{"formula": "LiTaCoAl", "sg": "F-43m", "case": "neutral Al_Ta, calculated in a cell of 32 atoms", "xc": "PBEsol", "remark": "doubtful: the moment doesn't fit the electron count, so bands are partly filled on this k-mesh", "net spin moment of the cell [μB]": 1.405, "largest spin moment on one atom [μB]": 0.144}
{"formula": "K2AuP", "sg": "Cmcm", "case": "Se_P, sublattice concentration 1/8", "xc": "HSE06", "remark": "doubtful", "net spin moment of the cell [μB]": 0.004, "largest spin moment on one atom [μB]": 0.000}
{"formula": "Li2O", "sg": "Pnma", "case": "Ni substituting for Li (3-fold site), 1 in 32", "xc": "r2SCAN", "net spin moment of the cell [μB]": 1, "largest spin moment on one atom [μB]": 0.930}
{"formula": "ordered Zr0.5Ti0.5PtSi", "sg": "P-4m2", "case": "Ga_Si (site 2 of 2), sublattice concentration 1/8", "xc": "r2SCAN", "remark": "doubtful: the moment doesn't fit the electron count, so bands are partly filled on this k-mesh", "net spin moment of the cell [μB]": 0.793, "largest spin moment on one atom [μB]": 0.220}
{"formula": "stannite Cu2ZnSiTe4", "sg": "I-42m", "case": "Ru_Zn, sublattice concentration 1/5", "xc": "HSE06", "net spin moment of the cell [μB]": 2, "largest spin moment on one atom [μB]": 1.395}
{"formula": "chalcopyrite ZnSiAs2", "case": "Hf_Zn, Hf doping level: 25%", "xc": "PBEsol", "remark": "doubtful", "net spin moment of the cell [μB]": 0.112, "largest spin moment on one atom [μB]": 0.037}
{"formula": "Cs2H2SSe", "sg": "P1", "case": "neutral V_H (next to 1 S), calculated in a cell of 36 atoms", "xc": "r2SCAN", "net spin moment of the cell [μB]": 1}
{"formula": "Mg6S5Se", "sg": "C2/m", "case": "As_S (site 2 of 3), sublattice concentration 1/20", "xc": "r2SCAN+D3(BJ)-ATM", "net spin moment of the cell [μB]": 1, "largest spin moment on one atom [μB]": 0.420}
{"formula": "BaTa2O6", "sg": "P4/mmm", "case": "neutral V_Ta, calculated in a cell of 36 atoms", "xc": "HSE06", "remark": "doubtful", "net spin moment of the cell [μB]": 0.500, "largest spin moment on one atom [μB]": 1.455}
{"formula": "MgO", "sg": "Fm-3m", "case": "Pd_Mg, sublattice concentration 1/27", "xc": "mBEEF", "net spin moment of the cell [μB]": 1.999, "largest spin moment on one atom [μB]": 1.317}
{"formula": "AgH2SO5", "sg": "P-1", "case": "neutral Ag vacancy (site 1 of 2), 36-atom cell", "xc": "LDA", "net spin moment of the cell [μB]": 1, "largest spin moment on one atom [μB]": 0.330}
{"formula": "NaAlSe2", "sg": "C2/c", "case": "Sb_Se, sublattice concentration 1/16", "xc": "AM05", "net spin moment of the cell [μB]": 1, "largest spin moment on one atom [μB]": 0.619}
{"formula": "NaAgV2O4F4", "sg": "P2/c", "case": "neutral Ag vacancy, 48-atom cell", "xc": "PBEsol", "net spin moment of the cell [μB]": 1, "largest spin moment on one atom [μB]": 0.196}
{"formula": "SiO2", "sg": "P2_12_12_1", "case": "Be_Si (site 2 of 2), Be doping level: 12.5%", "xc": "MVS", "net spin moment of the cell [μB]": 2.002, "largest spin moment on one atom [μB]": 0.429}
{"formula": "CsCOF3", "sg": "P21/c", "case": "Al substituting for C, 12.5% Al", "xc": "PBEsol", "net spin moment of the cell [μB]": 1, "largest spin moment on one atom [μB]": 0.717}
{"formula": "TiSn3S8", "sg": "P3m1", "case": "I_S (site 7 of 8), sublattice concentration 1/24", "xc": "rVV10", "remark": "doubtful: the moment doesn't fit the electron count, so bands are partly filled on this k-mesh", "net spin moment of the cell [μB]": 0.577, "largest spin moment on one atom [μB]": 0.080}